With HSE06, we obtain for Hg2ZnSTe2 (space group I-4m2) (remark: doubtful: it includes the strain energy of another functional's geometry) an energy of formation of -0.35 eV/atom. Calculations on a two-dimensional (2D) nanosheet of CuBi (space group Pmma, no. 51) (1-layer) with r2SCAN+D4+SOC yield an energy of formation of 0.18 eV/atom. With SG4, we obtain for LaHfAu2Ga2 (space group P-6m2, no. 187) (remark: doubtful: it includes the strain energy of another functional's geometry) an energy of formation of -0.70 eV/atom. Calculations on MoPt4 (space group I4/m, no. 87) with HSE06 (remark: doubtful: it includes the strain energy of another functional's geometry) yield an energy of formation of -0.31 eV/atom. Calculations on Mg3Pd2In (space group P4/mmm, no. 123) with PBEsol yield an energy of formation of -0.53 eV/atom. Calculations on Mg3CdPt6Si2 (space group R3m, no. 160) with PBEsol yield an energy of formation of -0.74 eV/atom. With r2SCAN, we obtain for Mo3Co (space group Pm-3n) an energy of formation of 0.11 eV/atom. Calculations on AuNi3In (space group C2/m) with SevenNet-0 (machine-learned potential) yield an energy of formation of 0.00 eV/atom. Calculations on ullmannite-type IrSbS with MS2 (remark: doubtful: it includes the strain energy of another functional's geometry) yield an energy of formation of -0.48 eV/atom. Calculations on Mg6S5Se (space group C2/m, no. 12) with SCAN+rVV10 yield an energy of formation of -1.68 eV/atom. Calculations on Zr6IrBi2 (space group P-62m, no. 189) with r2SCAN yield an energy of formation of -0.59 eV/atom. Calculations on CaNiSiGe2 (space group I4mm) with r2SCAN yield an energy of formation of -0.44 eV/atom. With optB88-vdW, we obtain for Hf4TiVN4 (space group Cm, no. 8) (remark: doubtful: it includes the strain energy of another functional's geometry) an energy of formation of -1.73 eV/atom. With PET-OMat-S (machine-learned potential), we obtain for SnGe6S5Te2 (space group Imm2, no. 44) an energy of formation of -0.17 eV/atom. With PET-OMAD-S (machine-learned potential), we obtain for CsVCl6 (space group C2/m) an energy of formation of -1.31 eV/atom. Calculations on Ag2In2S3Te (space group C2, no. 5) with optB88-vdW (remark: doubtful: it includes the strain energy of another functional's geometry) yield an energy of formation of -0.43 eV/atom. Calculations on Nb8RuAl3C4 (space group Imm2, no. 44) with HSE06 yield an energy of formation of -0.62 eV/atom. With PET-OMat-S (machine-learned potential), we obtain for Ni7Ge (space group P-6m2) an energy of formation of -0.10 eV/atom. With HSE06, we obtain for La3NiSn (space group P63/mmc, no. 194) (remark: doubtful: it includes the strain energy of another functional's geometry) an energy of formation of -0.48 eV/atom. Calculations on WMoS2Se2 (space group C2/m, no. 12) with rVV10 yield an energy of formation of -0.72 eV/atom. Calculations on K2CdSnS4 (space group I-4, no. 82) with HSE06 yield an energy of formation of -0.96 eV/atom. With GAM, we obtain for Mn2TiS4 (space group Cm) (remark: doubtful: it includes the strain energy of another functional's geometry) an energy of formation of -0.33 eV/atom. Calculations on YZr2Zn (space group P4mm, no. 99) with PBEsol yield an energy of formation of -0.11 eV/atom. Calculations on InSnBi (space group P3m1, no. 156) with r2SCAN+SOC (remark: doubtful: it includes the strain energy of another functional's geometry) yield an energy of formation of 0.17 eV/atom.